DFT-HSE06 run on 4H-SiC (P6_3mc, hexagonal), Ge_{C}, 4H polytype, C(h) site, q = 0 finished: shortest Ge–Si distance around Ge (×3) = 2.15 Å, Ge–Si bond-stretching force constant (3 nearest Si neighbours) = 18.8 eV/Å², 4th shortest Ge–Si interatomic distance = 2.17 Å, Ge–Si stretching force constant for the 4th nearest Si atom = 17.0 eV/Å²
r²SCAN ΔSCF on HSE06 geometries run on Al2O3 on InP(001) (In-term.), mean line of the regular O atoms inside the amorphous Al2O3 in a stack (remark: one small model of the interface) finished: O 1s binding energy relative to the InP VBM, calibrated to one measured peak = 530.20 eV
DFT-HSE06 run on anatase TiO2, La_{Ti} finished: closest lanthanum–oxygen distance, charge state +3 = 2.19 Å, La dopant offset from the lattice site at q = +3 = 0.50 Å, closest lanthanum–oxygen distance, charge state -1 = 2.20 Å, La dopant offset from the lattice site at q = -1 = 0.05 Å
rev-vdW-DF2//r²SCAN+rVV10 run on O/Pt(111) with 1.2 O atoms nm⁻² adsorbed on the originally clean surface, reaction H2O(g) → O(surface) + H2(g), 0.80 nm² surface cell (remark: r2SCAN+rVV10 missed its lab check; r2SCAN+rVV10's magnetism here may be an artefact) finished: avg. reaction energy, zero to current coverage = 1.12 eV
PBEsol on rescaled r²SCAN geometries run on TiSi2 (Cmcm, orthorhombic), neutral Va_{Si}, most stable Si vacancy, Si chemical potential set to that of the pure element (remark: not checked against measurements) finished: energy of formation = 1.1 eV
r²SCAN+rVV10 run on HfF4(100) surface, top Hf atom (originally bonded to 6 F) carrying 1 Br (the surface has 1 F fewer), 1.52 nm² surface cell finished: q_Bader(Hf) = 2.79 e, outward relaxation of the Hf atom = 0.01 Å, shortest Hf–surface bond length = 2.00 Å, no. of Hf-surface bonds left = 5
rev-vdW-DF2 run on reaction Ni(acac)2* → Ni(CH3C(O)CHC(CH2)O)(acac)* + H* on Ni/Si-terminated NiSi(111) precovered with 2.6 H per nm², 1.54 nm² cell, acac: acetylacetonate (remark: this method missed its lab check on clean surfaces' barriers) finished: apparent activation energy relative to the gas-phase reactant = -1.22 eV, ΔETS relative to the clean surface (gas-phase reference for both) = 0.78 eV
r²SCAN+rVV10 run on Cl/Si(100)-(2×1) with Cl-Si-Si-Cl dimers, etch step (*Si)2(*SiCl)SnCl + HCl(g) → (*Si)2SnCl2 + *SiHCl (HCl breaking the Sn-Si dimer bond; Sn in place of the reacting Si atom), 1.18 nm² surface cell finished: Sn-Cl distance at the transition state (a bond that the reaction forms) = 2.92 Å, Si-H distance at the transition state (a bond that the reaction forms) = 1.70 Å, scissile Cl–H bond length in the transition structure = 1.73 Å, scissile Sn–Si bond length in the transition structure = 3.11 Å, lower limit of the transition-state imaginary vibrational frequency = 802 1/cm
ωB97X-D3(BJ) run on gas-phase addition of Si2H6 to MoO2I2 to form Mo(SiH3O)2I2 finished: Si–Si distance of the broken bond in the product = 5.50 Å, product Mayer bond order (MBO) for the broken Si–Si bond = 0.00, interatomic distance R(Si-O) of the newly created bond in the product = 1.67 Å, Si–O Mayer bond order in the product (new bond) = 0.99, partial charge on the product's molybdenum atom (Hirshfeld scheme) = 0.67 e, Hirshfeld (stockholder) charge on the silicon atom at the site of reaction in the product = 0.38 e
HISS run on V_O-2H complex in a-InGaZnO4, EF = CBM, chemical-potential references ½O2, ½H2 (remark: a learned potential made the glass; not checked against measurements) finished: σ(E_f) over sites, q = +2 = 0.44 eV
DFT-r2SCAN run on wurtzite ZnO, Co_{i} finished: Q_Bader(Co), q = +3 = 1.46 e, Q_Bader(Co), q = +2 = 1.21 e, Q_Bader(Co), q = +1 = 0.70 e
DFT-r2SCAN run on CuAu-I ordered InGaAs2 (P-4m2, tetragonal), Co_{Ga}, ordered alloy, ground-state structure in each charge state (remark: not checked against measurements) finished: lowest principal elastic dipole moment at charge -1 and EF = Ev (positive sign: defect expands the lattice) = -2.8 eV, P2 (principal elastic dipole components ordered P1 ≤ P2 ≤ P3, positive = expansive), q = -1, EF = E_VBM = -2.8 eV, largest elastic dipole eigenvalue at charge -1, Fermi energy at the valence-band maximum (positive if the lattice expands) = -0.9 eV
transition-state theory on HSE06-D3(BJ)//r²SCAN+rVV10 run on amorphous SiO2 surface with an OH density of 4.1 nm⁻², WCl5 adsorbed on a full inhibitor layer of acetic acid (bound by AcOH + OH* → C2H3O2* + H2O; 3.4 per nm²), 1.45 nm² supercell (remark: not checked against measurements; one patch of a glass that a learned potential made; the slab has a lower form; with estimated vibrations) finished: molecular desorption activation energy from the local Arrhenius slope at 400 °C = 1.20 eV, log10 of the rate constant for non-dissociative desorption in s⁻¹ at 250 °C = 5.7, log10 of the rate constant for non-dissociative desorption in s⁻¹ at 400 °C = 8.3, log10 of the rate constant for non-dissociative desorption in s⁻¹ at 550 °C = 9.9
scalar-relativistic LDA run on an isolated pair of neutral Nb and Tl atoms, lowest electronic state found, relative to the separate atoms (remark: not checked against measurements) finished: interaction energy at a separation of 0.35 Å = 11068.3 eV, interaction energy at a separation of 0.4 Å = 7614.0 eV, interaction energy at a separation of 0.45 Å = 5318.6 eV, interaction energy at a separation of 0.5 Å = 3797.6 eV, interaction energy at a separation of 0.6 Å = 2086.9 eV, interaction energy at a separation of 0.7 Å = 1219.8 eV
transition-state theory on HSE06-D3(BJ)//r²SCAN+rVV10 run on amorphous WO3 slab with a surface OH density of 4.1 per nm², modeling the native oxide on tungsten, reaction O-H* + Ru(EtCp)2 → O-Ru(EtCp)* + EtCpH (Ru(EtCp)2 = bis(ethylcyclopentadienyl)ruthenium) at a full inhibitor layer of trimethoxy(propyl)silane (bound by Si(nPr)(OMe)3 + H* → SiC5H13O2* + CH4O; 2.0 per nm²), cell footprint 1.46 nm², gas pressure set to 10 Pa (remark: not checked against measurements; a surface atom is drawn up, over an unknown barrier; no saddle was found; one patch of a glass that a learned potential made; the products lie above the transition state; with estimated vibrations) finished: decadic logarithm of the reaction probability per incident molecule at 250 °C = -28.7
B2GP-PLYP-D3(BJ)//ωB97X-D3(BJ) run on gas-phase EI fragmentation CF3CH2CF3 + e⁻ → [CF3CH2]⁺ (rearrangement ion) + CF3 + 2e⁻, parent molecule: 1,1,1,3,3,3-hexafluoropropane (remark: this method's mean absolute error is over its lab check's limit) finished: thermochemical reaction threshold ΔE(0 K) = 13.05 eV
DFT (LDA) run on wurtzite-type AlN with magnesium substituted on 25% and tungsten on 8.33% of the cation sites, no applied stress, one SQS realization with cell contents Al32Mg12W4N48 (remark: the gap is narrow, which makes responses unsure) finished: c-axis longitudinal acoustic velocity with piezoelectric stiffening = 8.20 km/s
B2GP-PLYP-D3(BJ)//ωB97X-D3(BJ) run on gas-phase dissociative electron attachment e⁻ + PhPO3H2 → C6H6O2P (SMILES O=[P](O)c1ccccc1) + OH⁻, parent molecule: phenylphosphonic acid (remark: not checked against measurements) finished: thermochemical reaction threshold ΔE(0 K) = 3.24 eV
collision theory for hard spheres 5 Å across run on the gas-phase oxidative addition Rh(hfac)(CO) + SiH4 → RhH(SiH3)(hfac)(CO), hfac: hexafluoroacetylacetonate (remark: not checked against measurements; no saddle was found, and the real rate may be far lower; may be far slower at low pressure) finished: log10 rate constant (upper bound, cm3 molecule-1 s-1, 100 °C, high-P limit) = -9.4, log10 rate constant (upper bound, cm3 molecule-1 s-1, 200 °C, high-P limit) = -9.3, log10 rate constant (upper bound, cm3 molecule-1 s-1, 300 °C, high-P limit) = -9.3, log10 rate constant (upper bound, cm3 molecule-1 s-1, 400 °C, high-P limit) = -9.3
r²SCAN ΔSCF on r²SCAN+rVV10 geometries run on Ru(0001)-p(2×2)-O (θ = 1/4, hcp sites), O atom (bonded to C, and to Ru of the surface) of intact adsorbed COS, adsorption density 0.99 nm⁻² (remark: its lab check passed, but had no case like this; partly dissociated, with a bond stretched by over 18%; at best metastable, as a reacted form is lower) finished: binding energy Eb of the oxygen 1s level with respect to the Fermi energy after calibration to one experimental line = 530.51 eV
DFT-PBEsol run on MoSi2 (I4/mmm), randomly placed Mo atoms on Si sites, 12.2 per 100 lattice sites, or 18% of the Si sites (remark: a cell changed shape, which a film might not allow) finished: typical dNN(Mo–Mo) = 2.66 Å, typical interatomic distance from molybdenum to the closest silicon atom = 2.55 Å, typical dNN(Si–Si) = 2.61 Å
HSE06 on r²SCAN geometries run on ZnS (F-43m), coherent twin boundary on (111), a rotation twin, under 2% compressive biaxial strain in the plane (remark: not checked against measurements) finished: fault energy per unit area = 0.7 mJ/m²
rev-vdW-DF2 run on Ge(110) covered with hydrogen except at the reacting site, band of the antisymmetric Si-H stretch of SiH3 bonded to Ge (one mode per cell) at the reacting site before the step SiH3* → SiH* + H2(g) (at two bonded surface atoms (Ge-SiH3 and Ge-H)), cell area 1.4 nm² (remark: not checked against measurements) finished: IR band intensity per simulation cell (electric field along the surface normal) = 0.0 km/mol
ωB97M(2) with measured sublimation enthalpies and rev-vdW-DF2's formation energy of the solid run on reaction Co(CO)3(NO)(g) + 3/2 Al(CH3)2Cl(g) → CoAl(s) + 1/2 AlCl3(g) + HCN(g) + 4 CO(g) + 2 H2(g) + CH4(g) (remark: the same calculation in ωB97M-V missed its lab check) finished: ΔH_rxn(298 K) = 2.58 eV
RPBE//r²SCAN+rVV10 run on rearranged model of amorphous Al2O3 with OH termination in which bromine replaces 3.6 OH groups per square nanometer, reaction OH(surface) + 1/2 Br2(g) → Br(surface) + 1/2 O2(g) + 1/2 H2(g), 1.11 nm² surface cell (remark: not checked against measurements; a rebuilt layer, which a real surface needn't reach; one patch of a glass that a learned potential made) finished: avg. reaction energy, zero to current coverage = 1.76 eV
LC-ωPBE-D3(BJ)/SMD//B3LYP-D4 run on the aqueous cleavage of the Nb-N bond of NbO(OH)2-NHNbO(OH)2 (a cluster model of the oxidised surface of a nitride of Nb) by OH⁻, 3 further explicit waters, etchant at 1 mol/L, hydrolysis (remark: this method missed its lab check; the metal has fewer neighbors than in many solids, so may react far more easily than its film; the metal may hold too few waters; ωB97M-V's barriers on metals are below measured ones; forms with a further bridge, which can be much lower, were left out) finished: largest free energy barrier at 25 °C measured from the reactants or any preceding minimum = 56.8 kJ/mol, decadic logarithm of the Eyring–Polanyi rate per bond in s⁻¹ at 25 °C with etchant at 1 mol dm⁻³ = 2.8
PBE0-D3(BJ)//ωB97X-D3(BJ) run on gas-phase dissociation ZrCl4(py) → ZrCl4 + pyridine, py: pyridine (remark: not checked against measurements) finished: dissociation energy at 0 K = 0.96 eV
rev-vdW-DF2 run on clean Cu(111), ordered monolayer of the phosphonic acid C11H26NO3P (R-PO(OH)2 → RPO3H* + ½ H2, R = 11-aminoundecyl), molecules packed at 3.64 per nm², 1 to a cell (remark: not checked against measurements) finished: reaction energy per molecule relative to the uncoated surface and gas-phase molecules (negative = favorable) = -2.23 eV, reaction energy per unit area relative to the uncoated surface and gas-phase molecules (negative = favorable) = -8.1 eV/nm², work function of the bare surface = 5.07 eV
DFT-r2SCAN run on In-Ga-Zn oxide (amorphous, 10:1:1 metal atomic ratio), O atom (bonded to 3 In and 1 Zn; 3.58 Å from the defect) at an O vacancy (charge +2; the missing O was bonded to 3 In; nearest metals In at 2.1 Å, In at 2.3 Å, In at 2.5 Å, In at 2.9 Å and In at 3.4 Å) (remark: not checked against measurements; a learned potential made the glass; without the cell's charged background, about 0.2 eV higher per unit of positive charge; with the core hole its sign may differ) finished: initial-state O 1s binding energy relative to the average for oxygen in the defect-free film = 0.47 eV, initial-state ΔBE(O 1s) vs. the same atom without the defect = -0.08 eV
scalar-relativistic PBE0 run on pair of neutral Na and Re atoms in vacuum, state: lowest found, energy reference: free atoms (remark: not checked against measurements; lacks spin-orbit coupling, which matters here) finished: interaction energy at a separation of 1.5 Å = 12.97 eV, interaction energy at a separation of 1.6 Å = 9.207 eV, interaction energy at a separation of 1.8 Å = 4.693 eV, interaction energy at a separation of 2 Å = 2.236 eV, interaction energy at a separation of 2.2 Å = 0.930 eV, interaction energy at a separation of 2.4 Å = 0.261 eV
optB88-vdW//rev-vdW-DF2 run on adlayer of atomic N on Mo/N-terminated β-Mo2N(001), surface cell area 1.08 nm² (remark: not checked against measurements; the surface itself rearranges) finished: average formation energy per adsorbed species at 9.3 per square nanometre, relative to N2 in the gas phase = -1.03 eV
optB88-vdW//rev-vdW-DF2 run on reaction TiCpCl2* → TiCl2* + (Cp)* on N/Ti-terminated TiN(100) (remark: this method puts whole depositions too far uphill) finished: reaction energy at infinite separation of the adsorbed species = 0.97 eV